Calculated properties

Crystal; Method; Remark; Thermodynamic threshold (T = 0 K) [eV]
gas-phase dissociative electron attachment e⁻ + SbCl3(NHMe2) → SbCl2(NHMe2) + Cl⁻; ωB97M-V//ωB97X-D3(BJ); not checked against measurements; -0.07